First-principles data

[PBEsol] silicon at the coincidence-lattice interface of molybdenum (110) with the nitrogen-terminated (111) face of TiN, one solute atom per 0.98 nm², matched at 14:13 surface cells, rotated by 0.8°, TiN strained by 0.2% and -2.7% (remark: the same calculation in r2SCAN missed its lab check; an idealized interface, with no sites tried inside the TiN; the fracture surfaces are metastable): Rice-Wang change in the work of separation per solute atom (negative if embrittling) (solute on the Mo fracture surface) = -1.19 eV
[RPBE] Ta substituting for Si at the Σ11 (113)[1-10] symmetric tilt grain boundary in fluorite CoSi2, one solute atom per 0.94 nm² (remark: not checked against measurements; the fracture surfaces are metastable): Rice-Wang change in the work of separation per solute atom (negative if embrittling) (solute left where the cleavage finds it) = 0.36 eV